Computed values

We ran r2SCAN on a neutral Sc-on-Pt antisite in Sc4IrPt2Zn (R-3m) (supercell size: 32 atoms) and found that its density of states within about 0.4 eV of the Fermi level is 0.602 states/eV per atom.
When a neutral Ga vacancy (site 2 of 3) in Y2RuIr3Ga4 (P-4m2) (supercell size: 30 atoms) is calculated with r2SCAN+SOC, the density of states within about 0.4 eV of the Fermi level is 0.541 states/eV per atom.
We ran r2SCAN on Ga incorporated on the Ge sublattice in Hf2Ge (I4/mcm) (sublattice concentration 1/8) and found that its density of states within about 0.4 eV of the Fermi level is 0.444 states/eV per atom.
We ran optB88-vdW on a neutral As vacancy (next to 3 Al and 3 In) in ordered In0.75Al0.25As (R-3m) (supercell size: 32 atoms) (remark: doubtful) and found that its density of states within about 0.4 eV of the Fermi level is 0.410 states/eV per atom.